First-principles data

We ran rev-vdW-DF2 on HCOOH* on Mo(111) and found that its change in zero-point vibrational energy (ZPVE) upon adsorption is -0.03 eV, its sum of net atomic Bader charges over the adsorbate is -0.97 e, its ΔΦ (after minus before adsorption) at one adsorbate per 1.2 nm² is -0.05 eV and its largest harmonic frequency of the adsorbed species is 3551 cm⁻¹.